First-principles data

| crystal | space group | system | theory | remark | energy of formation [eV] |
|---|---|---|---|---|---|
| AlInO3 | #161 | Al_{In}^0, supercell size: 40 atoms, reference: pure elements | revTPSS | doubtful: it includes the strain energy of another functional's geometry | -3.19 |
| MoS2Se2Ta | #156 | S_{Se}^0 (next to 3 Ta), supercell size: 24 atoms, reference: pure elements | optB88-vdW | doubtful: it includes the strain energy of another functional's geometry | -0.92 |
| C2MgN4Pb | #12 | V_{Mg}^0, supercell size: 32 atoms, reference: pure elements | DFT-PBEsol | doubtful: it includes the strain energy of another functional's geometry | 5.46 |
| BaO6PbTi2 | #44 | V_{O}^0 (site 3 of 3), supercell size: 30 atoms, reference: pure elements | DFT-PBE | - | 5.07 |
| Ge5Si3 | #156 | Ge_{Si}^0 (site 3 of 3), Si-rich limit, 32-atom supercell | DFT-PBE | - | -0.09 |
| O2Si | #119 | V_{O}^0 (site 2 of 3), O-rich limit, 30-atom supercell | RPBE | doubtful: it includes the strain energy of another functional's geometry | 4.77 |
| ZnCdC2O6 | R-3 | neutral O vacancy, 40-atom cell, from the pure elements | DFT (LDA) | doubtful: it includes the strain energy of another functional's geometry | 4.93 |
| AlCu2GaO4 | #10 | O_{i}^0, supercell size: 32 atoms, reference: pure elements | DFT-PBE | - | 0.63 |
| Au2In3Sn | #160 | Au_{In}^0 (site 1 of 3), supercell size: 24 atoms, reference: pure elements | SevenNet-l3i5 (machine-learned potential) | - | 0.18 |
| C2GeSi2Sn | #156 | V_{Ge}^0 (site 1 of 2), supercell size: 48 atoms, reference: pure elements | PW91 | doubtful: it includes the strain energy of another functional's geometry | -1.25 |
| Mo2S3Se | P3m1 | neutral Mo vacancy (next to 6 S), 24-atom cell, from the pure elements | DFT (LDA) | doubtful: it includes the strain energy of another functional's geometry | 7.11 |
| BiSb3Te6 | - | Sb_{Te}^0 (site 4 of 6) in a sheet, supercell size: 20 atoms, reference: pure elements | PBE+D3 | doubtful: it includes the strain energy of another functional's geometry | 1.01 |
| Ga2O3 | #2 | O_{i}^0, Ga-rich limit, 30-atom supercell | MACE-MPA-0+D3(BJ) (machine-learned potential) | - | 5.54 |
| Br3CsV | #194 | v_{Cs}^0, supercell size: 30 atoms, reference: pure elements | r²SCAN+D3(BJ) | not the ground state; doubtful: it includes the strain energy of another functional's geometry | 3.29 |
| Hf3S2Se2Si4Zr | #8 | Se_{S}^0, supercell size: 48 atoms, reference: pure elements | DFT-r2SCAN | - | 0.49 |
| CGeSi2 | #160 | V_{C}^0, supercell size: 28 atoms, reference: pure elements | PET-MAD-S 1.6 (machine-learned potential) | - | -0.62 |